DFT results

Compound, Symmetry, Case, Theory, Remark, Result
LiBeN2H5F4, Pna21, "S on F's site, site 4a at 0.2 0.89 0.8", DD-RSH-CAM, further charges may be stable, charge-state transition level (+/−) referenced to the VBM 5.48 eV; charge-state transition level (+/−) under the CBM 5.70 eV
InVO4, Cmcm, Mg on In's site, DFT-HSE06, further charges may be stable, charge-state transition level (+/−) referenced to the VBM 0.67 eV; charge-state transition level (+/−) under the CBM 4.04 eV
HgCd2Se3, No. 9, "missing Se atom, site 4a at 0.37 0.42 0.12", DD-RSH-CAM, further charges may be stable, charge-state transition level (2+/0) referenced to the VBM 1.15 eV; charge-state transition level (2+/0) under the CBM 0.13 eV
strontium selenite, No. 14, missing Sr atom, r2SCAN+rVV10 with HSE06 band edges, -, charge-state transition level (−/2−) referenced to the VBM 1.66 eV; charge-state transition level (−/2−) under the CBM 4.23 eV
Li4TaNb3O12, No. 146, "F incorporated on the O sublattice, site 9b at 0.01 0.38 0.47", DFT-HSE06, further charges may be stable, charge-state transition level (+/0) referenced to the VBM 4.31 eV; charge-state transition level (+/0) under the CBM 0.79 eV
La3MgAlS7, No. 173, "missing S atom, site 6c at 0.1 0.58 0.27", r2SCAN with HSE06 band edges, -, charge-state transition level (2+/0) referenced to the VBM 2.22 eV; charge-state transition level (2+/0) under the CBM 1.15 eV; charge-state transition level (0/−) referenced to the VBM 3.30 eV; charge-state transition level (0/−) under the CBM 0.07 eV
ZrSiO4, I41/amd, Si vacancy, PBE0, the host may rearrange around v_Si(-1); v_Si can rearrange into a lower defect, charge-state transition level (−/4−) referenced to the VBM 3.32 eV
magnesium oxide, No. 225, N–N defect pair (N_O–N_O), DFT-r2SCAN, -, charge-state transition level (3+/2+) referenced to the VBM 0.54 eV; charge-state transition level (2+/−) referenced to the VBM 1.42 eV; charge-state transition level (−/2−) referenced to the VBM 2.83 eV
MgSe2O5, Pbcn, "O vacancy, site 8d at 0.19 0.21 0.16", DD-RSH-CAM, further charges may be stable, charge-state transition level (2+/+) referenced to the VBM 2.15 eV; charge-state transition level (2+/+) under the CBM 3.68 eV; charge-state transition level (+/0) referenced to the VBM 2.47 eV; charge-state transition level (+/0) under the CBM 3.36 eV
fergusonite yttrium niobate, -, Mg incorporated on the Y sublattice, DD-RSH-CAM, -, charge-state transition level (3+/2+) referenced to the VBM 1.00 eV; charge-state transition level (3+/2+) under the CBM 5.39 eV
beta-Si3N4, P63/m, P on Si's site next to Ti on Si's site, DFT-HSE06, some electrons of P_Si–Ti_Si(-3) may be the host's own; some electrons of P_Si–Ti_Si(-4) may be the host's own; P_Si–Ti_Si(-4) may not be converged, charge-state transition level (3−/4−) referenced to the VBM 5.60 eV; charge-state transition level (3−/4−) under the CBM 0.17 eV
LiMg2RuH7, No. 194, Ru-on-Mg antisite, DFT-HSE06, further charges may be stable, charge-state transition level (4+/3+) referenced to the VBM 0.48 eV; charge-state transition level (4+/3+) under the CBM 4.07 eV; charge-state transition level (3+/2+) referenced to the VBM 1.09 eV; charge-state transition level (3+/2+) under the CBM 3.46 eV; charge-state transition level (2+/0) referenced to the VBM 1.84 eV; charge-state transition level (2+/0) under the CBM 2.71 eV